{"formula": "m-HfO2(-111) with surface hydroxyls present as bridging OH (2.3 nm⁻²) and terminal OH (2.3 nm⁻²)", "case": "reaction OH* + aniline → NHPh* + H2O, cell footprint 1.31 nm², gas pressure set to 10 Pa", "xc": "transition-state theory on optB88-vdW//r2SCAN+rVV10", "remark": "not checked against measurements; with estimated vibrations", "kB T² d ln k_des/dT for the gaseous product at 250 °C [eV]": 0.96, "log10 of the rate coefficient for desorption of the gaseous product in s⁻¹ at 250 °C": 7.4}
{"formula": "amorphous SiO2 with 4.1×10¹⁴ OH/cm²", "case": "reaction O-H* + AlMe2(OiPr) → O-AlMe2* + iPrOH (AlMe2(OiPr) = isopropoxodimethylaluminium) at a full inhibitor layer of (dimethylamino)trimethylsilane (bound by SiMe3(NMe2) + H* → SiC3H9* + C2H7N; 2.8 per nm²), less one molecule per cell,, cell footprint 1.45 nm², gas pressure set to 10 Pa", "xc": "transition-state theory on HSE06-D3(BJ)//r2SCAN+rVV10", "remark": "not checked against measurements; one patch of a glass that a learned potential made; the slab has a lower form; with estimated vibrations", "kB T² d ln k_des/dT for the gaseous product at 250 °C [eV]": 0.52, "log10 of the rate coefficient for desorption of the gaseous product in s⁻¹ at 250 °C": 12.0}
{"formula": "Cu2O(100) slab with 5.6 bridge-bonded OH per nm² (native Cu oxide model)", "case": "reaction OH* + EtOH → OEt* + H2O (EtOH = ethanol), cell footprint 1.43 nm², gas pressure set to 10 Pa", "xc": "transition-state theory on r2SCAN+rVV10", "remark": "not checked against measurements", "kB T² d ln k_des/dT for the gaseous product at 250 °C [eV]": 0.42, "log₁₀ of the Arrhenius prefactor for desorption of the gaseous reaction product, in s⁻¹, at 250 °C": 15.7, "log10 of the rate coefficient for desorption of the gaseous product in s⁻¹ at 250 °C": 11.7}
{"formula": "amorphous Al2O3 with 7.2×10¹⁴ OH/cm²", "case": "reaction [C2H5O]* + MoCl5 → Cl* + [C2H5O]MoCl4 at a full inhibitor layer of ethanol (bound by EtOH + OH* → C2H5O* + H2O; 5.4 per nm²), cell footprint 1.11 nm², gas pressure set to 10 Pa", "xc": "transition-state theory on HSE06-D3(BJ)//r2SCAN+rVV10", "remark": "not checked against measurements; in the adsorbed product the ligand only bridges to the surface; one patch of a glass that a learned potential made; the slab has a lower form; with estimated vibrations", "kB T² d ln k_des/dT for the gaseous product at 400 °C [eV]": 1.30, "log10 of the rate coefficient for desorption of the gaseous product in s⁻¹ at 400 °C": 11.2}